Computed values

In-Ga-Zn oxide (amorphous, 1:4:1 metal atomic ratio), O atom (bonded to 1 In and 2 Ga; 2.72 Å from the defect) at an O vacancy (charge 0; the missing O was bonded to 1 In and 2 Ga; nearest metals In at 1.1 Å, Ga at 1.5 Å, Ga at 3.2 Å, Ga at 3.3 Å and Ga at 3.4 Å) | r2SCAN (remark: not checked against measurements; a learned potential made the glass; includes a lasting rearrangement of the glass; with the core hole its sign may differ) | initial-state ΔBE(O 1s) vs. the O mean in the defect-free film: -0.15 eV | defect-induced initial-state shift in the O 1s binding energy of the same atom: -0.39 eV